First-principles data

* H-covered 4H-SiC(0001) surface with steps one bilayer high, reaction SiH2(g) + H* → SiH3* (insertion in a surface bond) at a surface C atom at a step's edge, 2.62 nm² surface cell: r2SCAN+rVV10 (remark: not checked against measurements; a barrierless path may exist) activation barrier (from the adsorbed state) 0.60 eV, reverse barrier 2.73 eV, overall barrier (largest rise from any state to a later one) 0.60 eV
* Ge, Cu(Ge): DFT (r2SCAN) distance from the Cu atom to its nearest neighbour, Ge (charge -1) 2.28 Å, displacement of the Cu atom from the lattice site (charge -1) 0.01 Å, distance from the Cu atom to its nearest neighbour, Ge (charge -2) 2.28 Å, displacement of the Cu atom from the lattice site (charge -2) 0.03 Å
* Mo(110) with 3.6×10¹⁴ F/cm² on its terrace, etch step *MoF2 + *F → MoF3(g) (the Mo is an adatom, and takes F from the terrace), 1.12 nm² surface cell: r2SCAN+rVV10 Bader charge of the reacting F atom at the transition state -0.72 e
* the reaction AlH2F* → AlH2* + F* on W(110): harmonic transition-state theory on RPBE//rev-vdW-DF2 log10 of the forward rate constant in s⁻¹ (200 °C) -1.0, log10 of the forward rate constant in s⁻¹ (300 °C) 1.4, log10 of the forward rate constant in s⁻¹ (400 °C) 3.1, log10 of the backward rate constant in s⁻¹ (300 °C, per site at unit coverages) 11.2, log10 of the reaction probability per collision from the gas (300 °C) 0.0
* H* + TiBr2* → HBr* + TiBr* on Si-terminated C54-structured TiSi2(111): RPBE//rev-vdW-DF2 activation barrier from the separately adsorbed reactants 1.10 eV
* InAs, Cu(In), dopant-favourable growth limit, (Δμ_Cu, Δμ_In) = (0, -0.72) eV with respect to the elements: r2SCAN+rVV10 with HSE06 band edges (remark: not checked against measurements) formation energy with Fermi level at valence band top (charge -1) 1.56 eV, formation energy with Fermi level at valence band top (charge -2) 2.16 eV, formation energy with Fermi level in mid gap 1.35 eV
* CoSi2, [11-2]-oriented open step edge on the (111) face, structure: fluorite (C1), reconstruction: none, terrace termination: full Si-Co-Si layer, step height: one layer, vicinal surface: (375), terrace width: 9.4 Å, edge termination: third lowest in PBEsol energy at mid-range μ, least coordinated atom: Co (CN 4), Si deficiency relative to bulk and terraces: 1 per period, reported site: Co (CN 6, cutoff 2.76 Å): DFT-PBEsol outward displacement from the bulk site (normal to the vicinal surface) -0.04 Å, mean change in its bond lengths from the bulk -0.8 %, centre of its occupied d states (relative to the Fermi level) -1.99 eV
* Si3Ge (space group P-4m2) in which As replaces 2.08% of the Si atoms (7.5×10²⁰ cm⁻³), ordered alloy, periodic array of neutral dopants, site beside 2 Si and 2 Ge, at the undoped r2SCAN lattice, site symmetry mm2, no spin-orbit coupling: HSE06 on r2SCAN geometries (remark: not checked against measurements; another form is close in energy, and other methods may prefer it) shift of the valence band edge on doping (aligned at the host's cores) -0.050 eV, spectral weight kept by the valence band edge 99 %, share of the valence band edge on As 1.6 %, shift of the conduction band edge on doping (aligned at the host's cores) -0.065 eV, spectral weight kept by the conduction band edge 99 %, share of the conduction band edge on As 1.9 %
* fragmentation of surface-bound SiI2CH3 into surface-bound CH3 and SiI2 on the silicon-terminated (10-11) face of MoSi2 in its hexagonal form: r2SCAN+rVV10//rev-vdW-DF2 (remark: not checked against measurements; the surface itself rearranges) reaction energy (each species adsorbed separately) -0.40 eV
* CH2Cl + H⁺ + 2e⁻ channel in the electron ionization of gas-phase CH3Cl: ωB97M-V//ωB97X-D3(BJ) thermochemical threshold energy at 0 K 17.65 eV
* La-doped wurtzite Al0.67Sc0.33N with La on 16.7% of cation sites, +1% biaxially strained (0001) film, disorder represented by a single Al24Sc16La8N48 SQS, concerted polarization flip through the flat-layered hexagonal structure: r2SCAN+rVV10 (remark: not checked against measurements) switching barrier 215.7 meV per formula unit, energy of the reversed state relative to the start, with the dopants left in place 5.3 meV per formula unit, spontaneous polarization (half the charge switched along c) 89.5 μC/cm²
* the gas-phase reaction Ti(NEt2)4 + H2 → TiH(NEt2)3 + HNEt2: transition-state theory on r2SCAN-D4//PBE0-D3(BJ) (remark: not checked against measurements) log10 of the rate per molecule in s⁻¹ under 100 Pa of the co-reactant (200 °C) -8.6, log10 of the rate per molecule in s⁻¹ under 100 Pa of the co-reactant (300 °C) -6.6, log10 of the rate per molecule in s⁻¹ under 100 Pa of the co-reactant (400 °C) -5.1